DFT results

Sc2Cu3YS6 (Pnma)
functional: HISS
calculated band gap by HISS: 2.81 eV
calculated excess of the least direct gap over the band gap by HISS: 0.13 eV

AlGaN2 (Pna2_1)
functional: HISS
calculated band gap by HISS: 5.32 eV
calculated excess of the least direct gap over the band gap by HISS: 0.00 eV